[r2SCAN+U (on a learned potential's structures, which DFT didn't relax again where its forces were small, with any size correction from that potential's own relaxations)] Ca8Fe5Al3O20 (P1) (remark: here with no correction for the supercell's size): Em(V_O) along the lowest-barrier path = 0.74 eV
[r2SCAN (on a learned potential's structures, which DFT didn't relax again where its forces were small, with any size correction from that potential's own relaxations)] Gd5Y3O12 (I2_12_12_1) (remark: here with no correction for the supercell's size): Em(V_O) along the lowest-barrier path = 0.91 eV
[r2SCAN+U+rVV10 (on a learned potential's structures, which DFT didn't relax again where its forces were small, with any size correction from that potential's own relaxations)] GaMoO4 (I4_1md): Em(V_O) along the lowest-barrier path = 1.05 eV
[r2SCAN (on a learned potential's structures, which DFT didn't relax again where its forces were small, with any size correction from that potential's own relaxations)] Cs2UO4 (I4/mmm) (remark: here with no correction for the supercell's size): Em(V_O) along the lowest-barrier path = 0.76 eV
[r2SCAN (on a learned potential's structures, which DFT didn't relax again where its forces were small, with any size correction from that potential's own relaxations)] SrCaO2 (I4_1/amd): Em(V_O) along the lowest-barrier path = 0.82 eV
[r2SCAN+U (on a learned potential's structures, which DFT didn't relax again where its forces were small, with any size correction from that potential's own relaxations)] wolframite-type MgWO4: Em(V_O) along the lowest-barrier path = 1.09 eV
[r2SCAN (on a learned potential's structures, which DFT didn't relax again where its forces were small, with any size correction from that potential's own relaxations)] PbTi2O6 (C2/m): Em(V_O) along the lowest-barrier path = 0.78 eV
[r2SCAN (on a learned potential's structures, which DFT didn't relax again where its forces were small, with any size correction from that potential's own relaxations)] MgHfO3 (R-3), ion: O, by: vacancy, directions: 1: Em(V_O) along the lowest-barrier path = 0.89 eV
[r2SCAN (on a learned potential's structures, which DFT didn't relax again where its forces were small, with any size correction from that potential's own relaxations)] 3R-CuInO2: Em(V_O) along the lowest-barrier path = 0.61 eV
[r2SCAN+U (on a learned potential's structures, which DFT didn't relax again where its forces were small, with any size correction from that potential's own relaxations)] double perovskite Ba2MgMoO6: Em(V_O) along the lowest-barrier path = 1.45 eV
[r2SCAN+U (on a learned potential's structures, which DFT didn't relax again where its forces were small, with any size correction from that potential's own relaxations)] NiGe(BO3)2 (R-3): Em(V_O) along the lowest-barrier path = 1.33 eV
[r2SCAN+U (on a learned potential's structures, which DFT didn't relax again where its forces were small, with any size correction from that potential's own relaxations)] Cu3MgFe2O8 (R-3m): Em(V_O) along the lowest-barrier path = 0.87 eV
[r2SCAN+U (on a learned potential's structures, which DFT didn't relax again where its forces were small, with any size correction from that potential's own relaxations)] NiSn(BO3)2 (R-3) (remark: here with no correction for the supercell's size): Em(V_O) along the lowest-barrier path = 1.22 eV
[r2SCAN+U (on a learned potential's structures, which DFT didn't relax again where its forces were small, with any size correction from that potential's own relaxations)] Ruddlesden-Popper Sr4Fe3O10: Em(V_O) along the lowest-barrier path = 0.93 eV
[r2SCAN (on a learned potential's structures, which DFT didn't relax again where its forces were small, with any size correction from that potential's own relaxations)] scheelite ZrGeO4, ion: O, by: vacancy, directions: 1: Em(V_O) along the lowest-barrier path = 1.26 eV
[r2SCAN+U (on a learned potential's structures, which DFT didn't relax again where its forces were small, with any size correction from that potential's own relaxations)] TiSnO4 (Cmmm) (remark: here with no correction for the supercell's size): Em(V_O) along the lowest-barrier path = 1.65 eV
[r2SCAN+U (on a learned potential's structures, which DFT didn't relax again where its forces were small, with any size correction from that potential's own relaxations)] Na3BiNi2O6 (C2/m), ion: O, by: vacancy, directions: 1 (remark: here with no correction for the supercell's size): Em(V_O) along the lowest-barrier path = 1.61 eV
[r2SCAN (on a learned potential's structures, which DFT didn't relax again where its forces were small, with any size correction from that potential's own relaxations)] fergusonite GdNbO4 (remark: here with no correction for the supercell's size): Em(V_O) along the lowest-barrier path = 0.65 eV
[r2SCAN+U (on a learned potential's structures, which DFT didn't relax again where its forces were small, with any size correction from that potential's own relaxations)] Ruddlesden-Popper Sr3Fe2O6 (I4/mmm) (remark: here with no correction for the supercell's size): Em(V_O) along the lowest-barrier path = 0.60 eV
[r2SCAN (on a learned potential's structures, which DFT didn't relax again where its forces were small, with any size correction from that potential's own relaxations)] Sc2IrO6 (P4_2/mnm) (remark: here with no correction for the supercell's size): Em(V_O) along the lowest-barrier path = 1.56 eV
[r2SCAN (on a learned potential's structures, which DFT didn't relax again where its forces were small, with any size correction from that potential's own relaxations)] Sr4CoO6 (R-3c) (remark: here with no correction for the supercell's size): Em(V_O) along the lowest-barrier path = 0.79 eV
[r2SCAN (on a learned potential's structures, which DFT didn't relax again where its forces were small, with any size correction from that potential's own relaxations)] FeIrO4 (I4_1md): Em(V_O) along the lowest-barrier path = 1.04 eV
[r2SCAN (on a learned potential's structures, which DFT didn't relax again where its forces were small, with any size correction from that potential's own relaxations)] Cr2UO6 (P-31m) (remark: here with no correction for the supercell's size): Em(V_O) along the lowest-barrier path = 1.43 eV
[r2SCAN+U (on a learned potential's structures, which DFT didn't relax again where its forces were small, with any size correction from that potential's own relaxations)] tetragonal spinel CuCr2O4: Em(V_O) along the lowest-barrier path = 1.42 eV
[r2SCAN (on a learned potential's structures, which DFT didn't relax again where its forces were small, with any size correction from that potential's own relaxations)] Ba2TiO4 (I4/mmm): Em(V_O) along the lowest-barrier path = 0.54 eV